Simulation summary

hybrid DFT (HSE06) predicts that Ba4AlSbO8 [Cmmm] has a calculated energy gap of 4.43 eV.

the RPA on formation and cohesion (on r²SCAN's orbitals) predicts that Ca2IrIn8 [P4/mmm] has a RPA atomization energy per atom of 3.06 eV per atom.

DFT (r2SCAN) predicts that Mg2Pd5 [C2/c] has a total magnetic moment per atom of 0.00 μB per atom.

hybrid DFT (HSE06) predicts that SrTa2N4 [Cmcm] has a calculated energy gap of 1.14 eV.

DD-RSH-CAM with spin-orbit coupling gives GaAl2N3 [Cmc21] a calculated difference between the lowest direct and fundamental band gaps (E_dir − Eg) in DD-RSH-CAM of 0.00 eV.

hybrid DFT (HSE06) gives chalcopyrite CuGaTe2 [I-42d] a calculated direct band gap of 1.32 eV and a calculated band gap including spin-orbit coupling of 1.07 eV. Experimentally, it has a band gap of 1.23 eV (chalcopyrite) and a band gap of 1.24 eV (chalcopyrite).

DFT (r2SCAN) predicts that La3Al2O7 [I4/mmm] has a volume per atom of 12.0 Å³/atom.

r²SCAN+rVV10 gives the (1 1 0) facet of Ca2Sb [I4/mmm] a surface energy per unit area of 0.71 J/m².

r²SCAN+rVV10 gives the (0 1 1) facet of CoSeO4·5H2O [P-1] a surface energy per unit area of 0.31 J/m².

r²SCAN+rVV10 gives the (1 1 2) facet of Hf15SiO32 [P-4m2] a surface energy per unit area of 1.96 J/m².

DFT (r2SCAN) predicts that the (411) surface of Nb5Ge3 [I4/mcm] has an E_vac − EF of 4.04 eV.

DFT (r2SCAN) predicts that Rh2FeGa [I4/mmm] has a formation energy of -0.55 eV per atom.